DFT results

TiNb2Mo4Al (R-3m, #166) by PET-OMat-S (machine-learned potential) → volume 16.3 Å³/atom